the study of a defect in HSE06 (with r²SCAN's lattice and size correction) predicts that Br on O's site in SrHfGeO5 (C2/c) has a defect's donor level by HSE06, below the conduction-band bottom of 1.33 eV, a defect's acceptor level by HSE06, above the valence-band top of 4.18 eV and a defect's deepest level by HSE06, from the nearer band edge of 1.33 eV.

a hydrogen-like model (on r²SCAN's band mass) gives Ge on Ga's site in Ga8BiAs7 (F-43m) (remark: a hydrogen-like estimate) a defect's donor level by HSE06, below the conduction-band bottom of 0.00 eV and a defect's deepest level by HSE06, from the nearer band edge of 0.00 eV.

the study of a defect in HSE06 (with r²SCAN+rVV10's lattice and size correction) gives La on Sn's site in ZrSnO3 (R-3) a defect's donor level by HSE06, below the conduction-band bottom of 0.61 eV and a defect's deepest level by HSE06, from the nearer band edge of 0.61 eV.

a hydrogen-like model (on r²SCAN+rVV10's band mass) predicts that Bi replacing Cd (BiCd) in cubic ordered CdTe0.875Se0.125 (F-43m) (remark: a hydrogen-like estimate) has a defect's donor level by HSE06, below the conduction-band bottom of 0.01 eV and a defect's deepest level by HSE06, from the nearer band edge of 0.01 eV.

the study of a defect in HSE06 (with r²SCAN's lattice and size correction) predicts that Se replacing P (SeP) in α-SrGe(PO4)2 has a defect's donor level by HSE06, below the conduction-band bottom of 3.07 eV, a defect's acceptor level by HSE06, above the valence-band top of 3.49 eV and a defect's deepest level by HSE06, from the nearer band edge of 3.07 eV.

the study of a defect in HSE06 (with r²SCAN's lattice and size correction) predicts that Sn replacing In (SnIn) in beta-In2S3 has a defect's donor level by HSE06, below the conduction-band bottom of 0.40 eV, a defect's acceptor level by HSE06, above the valence-band top of 1.47 eV and a defect's deepest level by HSE06, from the nearer band edge of 0.40 eV.

the study of a defect in HSE06 (with r²SCAN+rVV10's lattice and size correction) gives As replacing Mg (AsMg) in rhombohedral ordered MgSe0.75S0.25 (R3m) a defect's donor level by HSE06, below the conduction-band bottom of 1.46 eV, a defect's acceptor level by HSE06, above the valence-band top of 2.74 eV and a defect's deepest level by HSE06, from the nearer band edge of 1.46 eV.

the study of a defect in HSE06 (with r²SCAN+rVV10's lattice and size correction) predicts that a Cl interstitial (Cl(i)) in monoclinic Cu2CdGeTe2Se2 (C2) has a defect's donor level by HSE06, below the conduction-band bottom of 0.37 eV, a defect's acceptor level by HSE06, above the valence-band top of 0.54 eV and a defect's deepest level by HSE06, from the nearer band edge of 0.37 eV.

the study of a defect in HSE06 (with r²SCAN's lattice and size correction) predicts that W replacing Hf (WHf) in OII-HfO2 has a defect's donor level by HSE06, below the conduction-band bottom of 1.95 eV, a defect's acceptor level by HSE06, above the valence-band top of 4.42 eV and a defect's deepest level by HSE06, from the nearer band edge of 2.34 eV.

the study of a defect in HSE06 (with r²SCAN's lattice and size correction) gives Te replacing Zr (TeZr) in triclinic ordered Hf0.875Zr0.125O2 (P-1) a defect's donor level by HSE06, below the conduction-band bottom of 3.68 eV and a defect's deepest level by HSE06, from the nearer band edge of 1.95 eV.

a hydrogen-like model (on r²SCAN+rVV10's band mass) predicts that Bi on Cd's site in CdInPS (R3m) (remark: a hydrogen-like estimate) has a defect's donor level by HSE06, below the conduction-band bottom of 0.01 eV and a defect's deepest level by HSE06, from the nearer band edge of 0.01 eV.

the study of a defect in HSE06 (with r²SCAN+rVV10's lattice and size correction) predicts that Bi replacing Sr (BiSr) in trigonal Sr2SeBr2 (P-3m1) has a defect's donor level by HSE06, below the conduction-band bottom of 1.45 eV, a defect's acceptor level by HSE06, above the valence-band top of 3.16 eV and a defect's deepest level by HSE06, from the nearer band edge of 1.45 eV.

the study of a defect in HSE06 (with r²SCAN's lattice and size correction) predicts that vanadium replacing La in orthorhombic La2WO6 (Pmn2_1) has a defect's donor level by HSE06, below the conduction-band bottom of 1.76 eV, a defect's acceptor level by HSE06, above the valence-band top of 3.56 eV and a defect's deepest level by HSE06, from the nearer band edge of 1.76 eV.

the study of a defect in HSE06 (with r²SCAN's lattice and size correction) gives a Be interstitial (Be(i)) in polar orthorhombic ZrO2 a defect's donor level by HSE06, below the conduction-band bottom of 0.61 eV, a defect's acceptor level by HSE06, above the valence-band top of 4.89 eV and a defect's deepest level by HSE06, from the nearer band edge of 1.13 eV.

a hydrogen-like model (on r²SCAN's band mass) gives Cl replacing O (ClO) in orthorhombic SrIn2O4 (Pnma) (remark: a hydrogen-like estimate) a defect's donor level by HSE06, below the conduction-band bottom of 0.02 eV and a defect's deepest level by HSE06, from the nearer band edge of 0.02 eV.

the study of a defect in HSE06 (with r²SCAN's lattice and size correction) gives Co on Al's site in Al2O3 (Pbcn) a defect's donor level by HSE06, below the conduction-band bottom of 6.53 eV, a defect's acceptor level by HSE06, above the valence-band top of 2.84 eV and a defect's deepest level by HSE06, from the nearer band edge of 2.84 eV.

the study of a defect in HSE06 (with r²SCAN+rVV10's lattice and size correction) gives Mo replacing Bi (MoBi) in trigonal Bi4As2Se3 (P-3m1) a defect's donor level by HSE06, below the conduction-band bottom of 0.41 eV and a defect's deepest level by HSE06, from the nearer band edge of 0.24 eV.

the study of a defect in HSE06 (in r²SCAN+rVV10's lattice) predicts that Pt replacing Ge (PtGe) in monoclinic In2GeSe4 (C2/m) has a defect's donor level by HSE06, below the conduction-band bottom of 0.41 eV and a defect's deepest level by HSE06, from the nearer band edge of 0.20 eV.

the study of a defect in HSE06 (with r²SCAN's lattice and size correction) gives Hf on Lu's site in Lu3TaO7 (C2221) a defect's donor level by HSE06, below the conduction-band bottom of 1.21 eV, a defect's acceptor level by HSE06, above the valence-band top of 3.91 eV and a defect's deepest level by HSE06, from the nearer band edge of 1.21 eV.

a hydrogen-like model (on r²SCAN's band mass) predicts that Ga replacing Cd (GaCd) in cubic Cd2Ta2O7 (Fd-3m) (remark: a hydrogen-like estimate) has a defect's donor level by HSE06, below the conduction-band bottom of 0.00 eV and a defect's deepest level by HSE06, from the nearer band edge of 0.00 eV.

the study of a defect in HSE06 (with r²SCAN's lattice and size correction) gives Fe replacing Ca (FeCa) in orthorhombic Ca3MgO4 (Cmmm) a defect's donor level by HSE06, below the conduction-band bottom of 3.10 eV, a defect's acceptor level by HSE06, above the valence-band top of 5.07 eV and a defect's deepest level by HSE06, from the nearer band edge of 2.54 eV.

a hydrogen-like model (on r²SCAN's band mass) predicts that W replacing Ba (WBa) in orthorhombic Ba2In2O5 (Ima2) (remark: a hydrogen-like estimate) has a defect's donor level by HSE06, below the conduction-band bottom of 0.02 eV.

the study of a defect in HSE06 (with r²SCAN's lattice and size correction) predicts that vanadium replacing Ti in triclinic BaTi6O13 (P-1) has a defect's donor level by HSE06, below the conduction-band bottom of 1.99 eV, a defect's acceptor level by HSE06, above the valence-band top of 3.11 eV and a defect's deepest level by HSE06, from the nearer band edge of 1.99 eV.

a hydrogen-like model (on r²SCAN's band mass) gives Sn replacing Ga (SnGa) in triclinic ordered Ga1.5Al0.5O3 (P-1) (remark: a hydrogen-like estimate) a defect's donor level by HSE06, below the conduction-band bottom of 0.04 eV and a defect's deepest level by HSE06, from the nearer band edge of 0.04 eV.